DFT results

[PBEsol] aluminum (Fm-3m), random substitution of aluminum by fluorine, c = 12.0/100 per lattice site (remark: the lattice partly rebuilt itself on relaxing): closest F···F contact = 2.29 Å, shortest F–Al distance = 1.78 Å, closest Al···Al contact = 2.61 Å